Calculated properties

SiOCH, modeled as methylated amorphous SiO₂ with 2.8 Si-CH₃ and 1.4 OH per nm², reaction [C2H3O2]* + Ru(EtCp)(dmpd) → dmpd* + [C2H3O2]Ru(EtCp) (Ru(EtCp)(dmpd) = (2,4-dimethylpentadienyl)(ethylcyclopentadienyl)ruthenium) at a full inhibitor layer of acetic acid (bound by AcOH + OH* → C2H3O2* + H2O; 0.7 per nm²), 1.45 nm² cell / HSE06-D3(BJ)//r²SCAN+rVV10 (remark: not checked against measurements; one patch of a glass that a learned potential made; the slab may have a lower form) / energy change of reaction from isolated reactants to adsorbed products: 0.60 eV / ΔEr for non-interacting reactants going to non-interacting products: 1.94 eV